First-principles data

| formula | system | functional | remark | solution energy (taking up bixbyite Dy2O3 and giving off monoclinic HfO2) [eV per Dy] | change on doping in the vacuum-level step (face near the dopants minus far face) [eV] |
|---|---|---|---|---|---|
| slab model of the monoclinic HfO2 (001) surface (P21/c, free-standing, 6 cation layers) | 2×1 cell, bare, doped with 2 Dy for Hf and 1 O vacancy per 53 Å² cell, dopants in the outermost cation layer | r²SCAN+rVV10 | not checked against measurements | -0.295 | -0.65 |